Computed values

With GLLB-SC, we obtain for ordered In₀.₅Al₀.₅N (No. 156) (+1% uniaxial strain along [0001]) a theoretical min. direct gap of 1.794 eV. As measured, In0.5Al0.5N (alloy, wurtzite, P63mc) has an optical gap of 2.56 eV (film, sputtered on sapphire, degenerate n-type 10^20-10^21 cm-3, Burstein-Moss shifted).
With PET-OMat-S (machine-learned potential), we obtain for In₄PAs₂Sb (No. 160) (remark: without LO-TO splitting) a highest-frequency Γ mode without LO–TO splitting of 288 1/cm.